formula & system & method & remark & result \\
\hline
underdense amorphous InGaZnO$_{4}$ of density 5.53 g/cm³ & O atom (bonded to 1 In, 2 Ga and 1 Zn; 3.62 Å from the defect) at interstitial H (charge +1; as a hydroxyl; nearest metals In at 2.6 Å, Ga at 2.6 Å, In at 3.0 Å, Ga at 3.0 Å and Zn at 3.5 Å) & DFT-r2SCAN & such values missed their lab check; a learned potential made the glass; includes a lasting rearrangement of the glass & C_Q (e²qQ/h) of ¹⁷O -3.40 MHz; EFG tensor asymmetry 0.68 \\
a-In–Ga–Zn–O with cation ratio In:Ga:Zn = 5:1:6 & O atom (bonded to 1 In and 3 Zn; 2.70 Å from the defect) at interstitial H (charge -1; as a hydroxyl; nearest metals Zn at 2.4 Å, Zn at 2.5 Å, In at 2.6 Å, In at 2.6 Å and In at 3.1 Å) & LAK on r2SCAN geometries & such values missed their lab check; a learned potential made the glass; it may ionize in a larger cell; metals trap two of the electrons, and in HSE06 such forms are almost never as stable as charge +1; includes a lasting rearrangement of the glass & C_Q (e²qQ/h) of ¹⁷O -1.77 MHz \\
a-In–Ga–Zn–O with cation ratio In:Ga:Zn = 2:1:1 & O atom (bonded to 2 In and 1 Ga; 3.74 Å from the defect) at interstitial H (charge +1; as a hydroxyl; nearest metals Zn at 2.5 Å, In at 2.5 Å, In at 2.6 Å, Ga at 2.7 Å and In at 3.1 Å) & DFT-r2SCAN & such values missed their lab check; a learned potential made the glass & C_Q (e²qQ/h) of ¹⁷O 5.57 MHz; EFG tensor asymmetry 0.17 \\
amorphous In-Zn mixed oxide with a molar In-to-Zn ratio of 1:2 & O atom (neighbours Zn at 1.86 Å (which has 3 O), Zn at 1.90 Å (4 O), Zn at 1.94 Å (4 O); 3.28 Å from the defect) at an O vacancy (charge 0; the missing O was bonded to 1 In and 3 Zn; nearest metals In at 1.3 Å, Zn at 1.7 Å, Zn at 2.4 Å, Zn at 2.6 Å and Zn at 3.5 Å) & HSE06 on r2SCAN geometries & such values missed their lab check; a learned potential made the glass & C_Q (e²qQ/h) of ¹⁷O 5.46 MHz; EFG tensor asymmetry 0.60 \\
amorphous In-Ga mixed oxide with a molar In-to-Ga ratio of 2:1 & O atom (bonded to 3 In and 1 Ga at 1.82 to 2.46 Å), sample 1, generated by quenching, no defect introduced & LAK on r2SCAN geometries & such values missed their lab check; a learned potential made the glass & C_Q (e²qQ/h) of ¹⁷O 2.73 MHz \\
amorphous Ga-Zn mixed oxide with a molar Ga-to-Zn ratio of 1:2 & O atom (bonded to 1 Ga and 2 Zn; 2.85 Å from the defect) at an O vacancy holding two H (charge +2; as one H on metal and a hydroxyl; the missing O was bonded to 2 Ga and 1 Zn; nearest metals Ga at 1.8 Å, Ga at 1.9 Å, Zn at 2.3 Å, Zn at 2.7 Å and Zn at 3.6 Å) & DFT-r2SCAN & such values missed their lab check; a learned potential made the glass & C_Q (e²qQ/h) of ¹⁷O 5.69 MHz; EFG tensor asymmetry 0.53 \\
a-In–Ga–Zn–O with cation ratio In:Ga:Zn = 3:1:2 & O atom (bonded to 3 In and 1 Ga at 1.88 to 2.28 Å), sample 1, generated by quenching, no defect introduced & LAK on r2SCAN geometries & such values missed their lab check; a learned potential made the glass & C_Q (e²qQ/h) of ¹⁷O -2.85 MHz \\
a-In–Ga–Zn–O with cation ratio In:Ga:Zn = 4:2:3 & O atom (bonded to 1 In and 2 Ga; 3.36 Å from the defect) at interstitial H (charge +1; as a hydroxyl; nearest metals Zn at 2.5 Å, In at 2.6 Å, In at 2.9 Å, In at 3.1 Å and Ga at 3.2 Å) & HSE06 on r2SCAN geometries & such values missed their lab check; a learned potential made the glass & C_Q (e²qQ/h) of ¹⁷O 5.60 MHz \\